First-principles data

Formula	System	Method	Remark	Result
gaseous SiH2(NSi2H6)	name: (disilylamido)dihydridosilicon	B2GP-PLYP-D3(BJ)//ωB97X-D3(BJ)	not checked against measurements	vertical IE 7.70 eV; adiabatic IP 6.52 eV; vertical electron affinity 0.74 eV; adiabatic EA 1.59 eV; anion VDE 2.43 eV
gaseous AgCl(C2H4)	name: chloro(ethylene)silver	r2SCAN-D4//ωB97X-D3(BJ)	not checked against measurements	vertical IE 9.45 eV; adiabatic IP 9.45 eV; vertical electron affinity 0.22 eV; adiabatic EA 0.84 eV; anion VDE 1.66 eV
gaseous AsS2	name: arsenic disulfide	CCSD(T)//ωB97X-D3(BJ)	not checked against measurements	vertical IE 9.33 eV; AIE (cation rearranges) 7.92 eV; vertical electron affinity 2.94 eV; adiabatic EA 3.31 eV; anion VDE 3.48 eV
gaseous WF3Cl2	name: dichlorotrifluorotungsten	PBE0-D3(BJ)//ωB97X-D3(BJ)	not checked against measurements	vertical IE 9.18 eV; adiabatic IP 8.71 eV; vertical electron affinity 2.21 eV; adiabatic EA 2.87 eV; anion VDE 3.38 eV
gaseous Hf(NMe2)2(OH)	name: bis(dimethylamido)(hydroxo)hafnium	r2SCAN-D4//ωB97X-D3(BJ)	not checked against measurements	vertical IE 5.87 eV; adiabatic IP 5.59 eV; vertical electron affinity 0.05 eV; adiabatic EA 0.18 eV; anion VDE 0.43 eV
gaseous AlH(iBu)	name: hydrido(isobutyl)aluminium	CCSD(T)//ωB97X-D3(BJ)	not checked against measurements	vertical IE 7.10 eV; vertical electron affinity 0.69 eV; adiabatic EA 1.11 eV; anion VDE 1.36 eV
gaseous Ge(NH2)	name: amidogermanium	CCSD(T)//ωB97X-D3(BJ)	not checked against measurements	vertical IE 6.90 eV; adiabatic IP 6.85 eV; adiabatic EA 0.23 eV; anion VDE 0.53 eV
gaseous GaMe(OtBu)	name: (tert-butoxo)(methyl)gallium	PBE0-D3(BJ)//ωB97X-D3(BJ)	not checked against measurements	vertical IE 7.28 eV; adiabatic IP 6.27 eV; vertical electron affinity 0.90 eV; adiabatic EA 1.33 eV; anion VDE 1.59 eV
gaseous GaHFCl	name: chlorofluorohydridogallium	PBE0-D3(BJ)//ωB97X-D3(BJ)	-	vertical IE 11.84 eV
gaseous AlCl3(py)	name: trichloro(pyridine)aluminium	r2SCAN-D4//ωB97X-D3(BJ)	not checked against measurements	vertical IE 9.72 eV; adiabatic IP 9.53 eV; vertical electron affinity 0.97 eV; adiabatic EA 1.49 eV; anion VDE 1.75 eV
gaseous Nb(NtBu)Br2	name: dibromo(tert-butylimido)niobium	PBE0-D3(BJ)//ωB97X-D3(BJ)	not checked against measurements	vertical IE 7.85 eV; adiabatic IP 7.43 eV; vertical electron affinity 1.41 eV; adiabatic EA 1.79 eV; anion VDE 2.01 eV
gaseous GeCl2	name: germanium dichloride	B2GP-PLYP-D3(BJ)//ωB97X-D3(BJ)	-	vertical IE 10.43 eV
gaseous Si(allyl)(OMe)3	name: (allyl)trimethoxysilane	PBE0-D3(BJ)//ωB97X-D3(BJ)	not checked against measurements	vertical IE 8.83 eV; AIE (cation rearranges) 8.12 eV
gaseous Zn(NHtBu)	name: (tert-butylamido)zinc	B2GP-PLYP-D3(BJ)//ωB97X-D3(BJ)	not checked against measurements	vertical IE 7.48 eV; vertical electron affinity 1.06 eV; adiabatic EA 1.23 eV; anion VDE 1.49 eV
gaseous HI	name: hydrogen iodide	r2SCAN-D4//ωB97X-D3(BJ)	this method's mean absolute error is over its lab check's limit	vertical IE 10.27 eV
gaseous [GaBr3]2	name: gallium tribromide dimer	B2GP-PLYP-D3(BJ)//ωB97X-D3(BJ)	-	vertical IE 10.60 eV
gaseous Ir(NH2)3	name: triamidoiridium	PBE0-D3(BJ)//ωB97X-D3(BJ)	not checked against measurements	vertical IE 7.53 eV; adiabatic IP 7.55 eV; adiabatic EA -0.12 eV; anion VDE 1.13 eV
gaseous SnHMe	name: hydrido(methyl)tin	B2GP-PLYP-D3(BJ)//ωB97X-D3(BJ)	not checked against measurements	vertical IE 8.40 eV; AIE (cation rearranges) 7.09 eV; vertical electron affinity 0.82 eV; adiabatic EA 0.89 eV; anion VDE 0.90 eV
gaseous SnHBr3	name: tribromohydridotin	CCSD(T)//ωB97X-D3(BJ)	not checked against measurements	vertical IE 10.85 eV; adiabatic IP 10.20 eV; vertical electron affinity 0.72 eV; adiabatic EA 1.99 eV; anion VDE 3.07 eV
gaseous PbOF	name: fluorooxolead	CCSD(T)//ωB97X-D3(BJ)	not checked against measurements	vertical IE 10.62 eV; vertical electron affinity 2.76 eV; adiabatic EA 3.04 eV; anion VDE 3.42 eV
gaseous Lu(OH)3	name: trihydroxolutetium	B2GP-PLYP-D3(BJ)//ωB97X-D3(BJ)	not checked against measurements	vertical IE 10.37 eV; adiabatic IP 9.88 eV; vertical electron affinity 0.17 eV; adiabatic EA 0.46 eV; anion VDE 0.65 eV
gaseous OCH2CF3	name: 2,2,2-trifluoroethoxyl radical	B2GP-PLYP-D3(BJ)//ωB97X-D3(BJ)	not checked against measurements	vertical IE 11.68 eV; AIE (cation rearranges) 7.80 eV; vertical electron affinity 2.29 eV; anion VDE 2.72 eV
gaseous MoMe6	name: hexamethylmolybdenum	B2GP-PLYP-D3(BJ)//ωB97X-D3(BJ)	not checked against measurements	vertical IE 8.71 eV; adiabatic IP (cation fragments into a weakly bound complex) 5.66 eV; vertical electron affinity 0.96 eV; adiabatic EA 1.73 eV; anion VDE 2.06 eV
gaseous SnClI	name: chloroiodotin	r2SCAN-D4//ωB97X-D3(BJ)	not checked against measurements	vertical IE 9.23 eV; adiabatic IP 9.12 eV; adiabatic EA 1.82 eV